First-principles data

Q: What does r²SCAN+U give for TlNiAsO4 (R-3)?
A: The electron density-of-states effective mass is 1.8 m_e, the N$_{C}$ (300 K) is 5.9e+19 cm⁻³, the energy offset of the next same-spin conduction band is 0.01 eV, the hole mass is 5.3 m_e, the DOS effective mass m*$_{DOS}$ (holes) is 7.1 m_e and the effective density of states in the valence band at 300 K is 4.8e+20 cm⁻³.

Q: What does r²SCAN+rVV10 give for trigonal GaGeSb (P$\bar{3}$m1)?
A: The absorption cross section per particle volume (C$_{abs}$/V) for a small sphere immersed in water, 400 to 700 nm is 6.9 μm²/μm³ and the absorption cross section per particle volume (C$_{abs}$/V) for a small sphere immersed in water, 700 to 1350 nm is 2.1 μm²/μm³.

Task: estimate the DFT (r2SCAN) result for triclinic RbPoO$_{2}$(OH) (P$\bar{1}$).
Answer: valence-band separation E$_{v1}$ − E$_{v2}$ 0.37 eV

Q: What does DFT (r2SCAN) give for trigonal CaMgAg$_{2}$Al$_{2}$ (P$\bar{3}$m1)?
A: The modulus of elasticity in shear is 33.0 GPa, the Young's modulus of elasticity is 83.3 GPa, the Poisson coefficient is 0.26, the theoretical density is 4.42 g/cm^3, the incompressibility K is 53.9 GPa and the universal anisotropy index A^U is 0.66.

Task: estimate the r²SCAN+rVV10 shifted to the HSE06 gap result for triclinic C$_{16}$H$_{17}$AlBrNS (P$\bar{1}$).
Answer: absorption threshold for vertical transitions at α = 1 μm⁻¹ 3.49 eV, computed optical absorption onset relative to E$_{g}$ 0.05 eV, absorption threshold for vertical transitions at α = 10 μm⁻¹ 3.74 eV, absorption coefficient at 589 nm from direct transitions 0.00 per μm and limiting efficiency of a 0.5-micrometre-thick solar cell based on the direct absorption spectrum 1.3 %

Q: What does DFT (r2SCAN) give for monoclinic Mg$_{4}$PdGa (C2/c)?
A: The absorption cross section per particle volume (C$_{abs}$/V) for a small sphere immersed in water, 400 to 700 nm is 13 μm²/μm³ and the absorption cross section per particle volume (C$_{abs}$/V) for a small sphere immersed in water, 700 to 1350 nm is 2.8 μm²/μm³.

Q: What does DFT (r2SCAN) give for MgAgIn (P-6m2)?
A: The R at λ = 450 nm is 81 %, the R at λ = 550 nm is 77 %, the R at λ = 633 nm is 77 % and the R at λ = 650 nm is 76 %.

Task: estimate the DFT (r2SCAN) result for orthorhombic CuAu$_{3}$Al$_{2}$ (Imma).
Answer: mean Cu Bader volume 11.5 Å3, mean Au Bader volume 22.7 Å3 and mean Al Bader volume 6.5 Å3

Q: What does r²SCAN+rVV10 give for NiPS3 (R-3)?
A: The stiffness coefficient c$_{11}$ is 157 GPa, the stiffness coefficient c$_{12}$ is 38.7 GPa, the stiffness coefficient c$_{13}$ is 8.0 GPa, the stiffness coefficient c$_{33}$ is 34.5 GPa, the stiffness coefficient c$_{44}$ is 7.6 GPa and the stiffness coefficient c$_{14}$ is -0.1 GPa.

Q: What does r²SCAN shifted to the HSE06 gap give for Zr2ON2 (Pnma)?
A: The refractive index n$_{a}$ at 589 nm is 3.68, the index of refraction along b at a wavelength of 589 nm is 4.11 and the refractive index along the c axis at 589 nm is 3.52.

Task: estimate the r²SCAN+rVV10 result for tetragonal LaCoSi (P4/nmm).
Answer: stiffness coefficient c$_{11}$ 152 GPa, stiffness coefficient c$_{12}$ 25.8 GPa, stiffness coefficient c$_{13}$ 40.4 GPa, stiffness coefficient c$_{33}$ 55.1 GPa, stiffness coefficient c$_{44}$ 23.3 GPa and stiffness coefficient c$_{66}$ 81.3 GPa

Q: What does DFT (r2SCAN) give for TiNb14V (P4/mmm)?
A: The average Bader charge of Ti is 0.91 e, the average Bader charge of Nb is -0.08 e and the average Bader charge of V is 0.22 e.